Task: estimate the ωB97X-D3(BJ) result for gaseous MoH3⁺ (quintet, rearranged, cation of: molybdenum trihydride).
Answer: energy of zero-point vibrations 0.533 eV